We ran HSE06 on Cs$_{2}$CaClI$_{3}$ [Immm] and found that its calculated bandgap energy is 5.1 eV.
When Ta$_{6}$WPd [I4/mmm] is calculated with PBEsol, the electronic DOS in a window of about ±0.2 eV centered on the Fermi energy is 0.587 states/eV per atom, the Hill-averaged shear modulus G$_{H}$ is 87.51 GPa, the modulus of elasticity (Hill average) is 232.7 GPa, the single-crystal elastic constant C11 is 362.9 GPa, the single-crystal elastic constant C12 is 153.9 GPa and the single-crystal elastic constant C13 is 180.3 GPa.
We ran r²SCAN+rVV10 on V$_{8}$Pt [I4/mmm] and found that its atomic volume is 13 Å3/atom.
When Hf2VS4Se2 [P3m1] (on the lattice of Mo2VS4Se2) is calculated with rev-vdW-DF2, the mean nearest-neighbour distance is 2.476 Å and the average nearest-neighbor distance at the 6-coordinate Hf site is 2.482 Å.